First-principles data

## amorphous InGaZnO4 of low density (4.75 g/cm³), O atom (neighbours Zn at 2.01 Å (which has 4 O), Ga at 2.02 Å (3 O), In at 2.21 Å (5 O), In at 2.21 Å (4 O); 2.51 Å from the defect) at an O vacancy (charge 0; the missing O was bonded to 2 In and 1 Ga; nearest metals Ga at 1.4 Å, In at 1.7 Å, In at 2.3 Å, Ga at 3.3 Å and Zn at 3.8 Å)
r2SCAN with a full core hole results
remark: such values missed their lab check; a learned potential made the glass
O K-edge XANES onset shift (same atom, with defect minus without): -0.79 eV
O K-edge XANES centroid shift (same atom, with defect minus without): -0.31 eV